PET-OMat-S (machine-learned potential) predicts that Au$_3$Rh$_2$IrFe$_6$ (space group C2/m) has a bulk modulus K of 151 GPa. SCAN+rVV10 predicts that AuAlSnS4 (space group I-4) has a m$_h$* (harmonic average over directions) of 0.467 m_e. PBEsol predicts that ordered CdGa$_{0.5}$Al$_{0.5}$ (space group C2/m) has a formation energy per atom of 0.1 eV per atom. HSE06 gives GaIr$_2$Sr$_2$Ge (space group P4mm) a lowest q = 0 optical phonon frequency ν$_{opt}$ (minus sign if imaginary) of 100.5 cm^-1. r²SCAN predicts that In$_7$N$_2$P$_4$As (space group R3m) has a unit cell dimension a of 4.014 Å, a c of 69.38 Å, a mass density of 5.304 g/cm^3, a mean NN distance of 2.398 Å, a shortest P–neighbor distance in the first coordination shell of 2.502 Å and a longest center-to-vertex distance in the P coordination polyhedron of 2.551 Å. HSE06 predicts that Pt$_3$PdTi$_2$Zr$_2$Si$_4$ (space group Fmm2) has a formation energy per atom of -1.1 eV per atom. r²SCAN gives Sc$_5$LaO$_9$ (space group Cm) (under uniaxial strain of -1.6% in the [010] direction) a longest center-to-vertex distance in the La coordination polyhedron of 2.579 Å and a mean transverse normal strain of 0.454 %. PBEsol predicts that ordered Mg$_{0.5}$Hg$_{0.5}$Se$_{0.5}$Te$_{0.5}$ (space group P3m1) has a calculated energy band gap of 0.0 eV.